Si(100)-(2×1), with one OH and one H on each dimer, and every OH on the same side of the row, surface Si atom (bonded to O and 2 Si, and to O of the adsorbate; 1.4 Å below the adsorbate-free surface's top heavy atom) beside reacted Co(CO)3(NO) (turned into C3HCoNO4 (with H from the slab, on Si)), coverage 0.85 per nm²; r2SCAN ΔSCF on r2SCAN+rVV10 geometries (remark: its lab check passed, but had no case like this; the surface is metastable, as it has a lower form; other products may be lower); Si 2p3/2 binding energy (referenced to the vacuum level of the adsorbate-free surface, calibrated to one measured line) 105.19 eV; XPS chemical shift of Si 2p3/2 from the substrate component 1.62 eV; initial-state contribution to the Si 2p3/2 core-level shift relative to the substrate peak 0.91 eV; final-state component of the Si 2p3/2 CLS (referenced to the substrate line) 0.71 eV